DFT results

optB88-vdW gives MgZnGeS4 (space group I-4) (+2.4% uniaxial strain along [110]) a strain energy per atom of 2.081 meV/atom and a σ (uniaxial, tension positive) of 1.398 GPa.
TM predicts that HfIr<sub>2</sub>Cu (space group I4/mmm) (using the TaIr<sub>2</sub>Cu cell parameters) has a calculated band gap of 0.00 eV.
GGA-PBEsol gives MgZr<sub>2</sub>N (space group C2/m) a unit cell dimension a of 5.584 Å, a lattice parameter b of 3.281 Å, a lattice constant c of 7.975 Å, a crystallographic density D<sub>x</sub> of 5.213 g/cm^3, a mean nearest-neighbour distance of 2.468 Å and a mean separation ⟨d⟩ between zirconium and its 3 closest neighbors of 2.243 Å.
HSE06+BSE gives LaYO4 (space group Cm) (remark: doubtful) an electron–hole binding energy of the lowest direct excitonic state of 2.045 eV, an optical gap (lowest bright exciton) of 3.815 eV and a n(589 nm) with excitonic effects of 2.055.